Calculated properties

- Mo solute at the (21$\bar{3}$1) twin boundary in hexagonal close-packed Ru, lowest-energy site, one solute atom per 0.93 nm²: r²SCAN minimum Mo-Ru distance from the solute 2.46 angstrom, Mo solute charge from Bader analysis 0.87 e, μ$_{Hirshfeld}$(Mo solute) 0.00 Bohr magnetons, Voronoi cell volume of the Mo solute 15.9 Å3
- OH-terminated amorphous SiO$_2$ (4.1 OH nm⁻²), reaction O-H* + Ru(tmm)(CO)3 → O-Ru(CO)3(tmm·H)* (Ru(tmm)(CO)3 = tricarbonyl(trimethylenemethane)ruthenium) at a full inhibitor layer of butylphosphonic acid (bound by BuPO3H2 + OH* → PC4H10O3* + H2O; 3.4 per nm²), in-plane cell area 1.45 nm², pressure of the gas 10 Pa: transition-state theory on r2SCAN+rVV10 (remark: not checked against measurements; a structure isn't fully relaxed; from a constrained structure, not a true saddle; one patch of a glass that a learned potential made; the slab has a lower form; with estimated vibrations) base-10 logarithm of the Arrhenius A factor for reaction from the adsorbed precursor state in s⁻¹ at 250 °C 11.9, decadic logarithm of the rate coefficient in s⁻¹ for reaction out of the adsorbed state at 250 °C -21.8
- a-InGaZnO$_4$ obtained at a quenching rate of 270 K ps⁻¹, O atom (bonded to 2 In and 1 Ga at 1.83 to 2.23 Å), undefected host, quenched structure no. 7: r2SCAN with semicore states (remark: such values missed their lab check; a learned potential made the glass) nuclear quadrupole coupling constant C_Q of ¹⁷O 5.02 MHz
- amorphous In-Zn oxide (In:Zn = 2:1), O atom (bonded to 2 In and 1 Zn; 3.29 Å from the defect) at an O vacancy holding one H (charge +1; as H on metal; the missing O was bonded to 3 In; nearest metals In at 1.8 Å, In at 2.1 Å, In at 3.5 Å, In at 3.6 Å and In at 3.6 Å): r²SCAN (remark: such values missed their lab check; a learned potential made the glass; includes a lasting rearrangement of the glass) nuclear quadrupole coupling constant C_Q of ¹⁷O 5.06 MHz, quadrupolar asymmetry 0.52
- oxygen-deficient Al-doped rutile TiO$_2$ (2 Ti-site Al and 1 O vacancy in 16 f.u.), lowest arrangement found, (101) film strained 50% of the way to the lattice of MoO2, space group P1: r2SCAN+rVV10 (remark: not checked against measurements; the rutile cell can't hold a distortion that may lower it; for one orientation of the dopants) average Al–ligand bond length 1.915 angstrom, smallest nearest-neighbor distance around Al 1.857 angstrom, effective number of nearest neighbors around Al 5.9, maximum displacement of aluminum atoms from their ideal sites 0.08 angstrom, average Ti–ligand bond length 1.941 angstrom, smallest nearest-neighbor distance around Ti 1.739 angstrom
- bond scission of adsorbed CH$_2$C(O)CHC(C)O that gives CHC(O)CHC(C)O* and H* on molybdenum (111): harmonic transition-state theory on RPBE//rev-vdW-DF2 log10 of the forward rate constant in s⁻¹ at 200 °C 2.0, log10 of the forward rate constant in s⁻¹ at 300 °C 4.0, log10 of the forward rate constant in s⁻¹ at 400 °C 5.4, log10 of the site-normalized backward rate constant in s⁻¹ at unit coverages, 300 °C 4.0
- NiAl(110) (clean surface), Zr atom (bonded to 4 Cl, and to Ni of the surface) of intact adsorbed ZrCl4, adsorbed at an areal density of 1.08/nm²: r2SCAN ΔSCF on r2SCAN+rVV10 geometries (remark: not checked against measurements; less sure for a transition metal in a compound) E$_B$(Zr 3d5/2) + Φ(adsorbate-free surface) − E$_B$(Zr 3d5/2 of Zr bonded to 4 Cl in gas-phase ZrCl$_4$) -3.89 eV, Zr 3d5/2 binding-energy shift excluding final-state relaxation, with the pre-adsorption surface work function added (reference: Zr bonded to 4 Cl in gas-phase ZrCl$_4$) -0.67 eV, Zr 3d5/2 binding-energy shift due to final-state effects, relative to zirconium bonded to 4 chlorine atoms in gaseous ZrCl$_4$, after adding the work function of the surface without adsorbates -3.22 eV
- monoclinic ordered Sc$_{0.125}$Al$_{0.875}$N (Cm), substitutional indium impurity at the scandium site, chemically ordered alloy, growth conditions giving the lowest formation energy, Δμ(In) = 0 eV, Δμ(Sc) = -3.33 eV with respect to elemental In and Sc: r2SCAN with HSE06 band edges (remark: the host itself is unstable; the chemical potentials are unsure; not checked against measurements) defect formation energy of the 0 charge state for E$_F$ at the valence band edge 0.23 eV, defect formation energy of the -1 charge state for E$_F$ at the valence band edge 6.14 eV, defect formation energy of the -2 charge state for E$_F$ at the valence band edge 11.62 eV, formation energy with the Fermi level at midgap 0.23 eV